RPBE//r2SCAN+rVV10 predicts that the etch reaction CoO(s) + 2 HCl(g) + PMe3(g) → CoCl2(PMe3)(g) + H2O(g) of bulk crystalline CoO in Fm-3m (remark: only r2SCAN+rVV10 has a lab check's verdict; another spin state is close in energy) has a ΔE_rxn per atom removed (overall reaction) of -1.62 eV. ωB97M-V//r2SCAN+rVV10 predicts that the etch reaction MnCl2(s) + CH3SH(g) → MnCl(SCH3)(g) + HCl(g) of bulk crystalline MnCl2 in R-3m (remark: only r2SCAN+rVV10 has a lab check's verdict) has a ΔE_rxn per atom removed (overall reaction) of 3.24 eV. rev-vdW-DF2//r2SCAN+rVV10 gives the etch reaction SrF2(s) + 2 CO(g) → SrF2(CO)2(g) of bulk crystalline SrF2 in Fm-3m (remark: only r2SCAN+rVV10 has a lab check's verdict) a ΔE_rxn per atom removed (overall reaction) of 3.58 eV. rev-vdW-DF2//r2SCAN+rVV10 gives the reaction Zr* + 4 F* + 2 CH3CN(g) → ZrF4(CH3CN)2(g) at the added Zr atom (originally bonded to 6 F) on β-ZrF4(100) bearing one additional ZrF4 unit (surface area of 1.54 nm² per cell) (remark: not checked against measurements) a ΔE_rxn per atom removed (overall reaction) of 0.22 eV. r2SCAN+rVV10 gives the reaction Zr* + 4 F* + 4 HCl(g) → Zr vacancy + ZrCl4(g) + 4 HF(g) at a top Zr atom (originally bonded to 6 F; already out on the surface, 6.4 Å from its lattice site) on fluorinated (-111)-oriented slab of monoclinic ZrO2 with 18.0 × 10¹⁴ fluorine atoms per cm² (1.33 nm² supercell with the surface rebuilt) (remark: this method missed its lab check on which materials etch; the surface has many rebuilt forms, and lower ones may exist; the surface is metastable, as it has a lower form) a ΔE_rxn per atom removed (overall reaction) of 3.32 eV. r2SCAN+rVV10 gives the etch reaction GaF3(s) + 2 Hdmae(g) → GaF(dmae)2(g) + 2 HF(g) (dmae = 2-dimethylaminoethoxide) of bulk crystalline GaF3 in R-3c a ΔE_rxn per atom removed (overall reaction) of 1.47 eV. r2SCAN+rVV10 predicts that the reaction Sn* + 4 F* + 3 NH3(g) → Sn vacancy + SnF(NH2)3(g) + 3 HF(g) at a top Sn atom (originally bonded to 5 O and 1 F) on fluorinated rutile SnO2(110), with 9.3 F per nm² (1.29 nm² cell) (remark: this method missed its lab check on which materials etch; sensitive to the slab's thickness) has a ΔE_rxn per atom removed (overall reaction) of 7.43 eV. HSE06-D3(BJ)//r2SCAN+rVV10 gives the reaction Hf* + 4 F* + 2 Al(CH3)3(g) → Hf vacancy + HfF2(CH3)2(g) + 2 AlF(CH3)2(g) at a top Hf atom (originally bonded to 6 F) on HfF4(-111) surface (surface area of 1.78 nm² per cell) (remark: r2SCAN+rVV10 missed its lab check on which materials etch) a ΔE_rxn per atom removed (overall reaction) of 3.16 eV.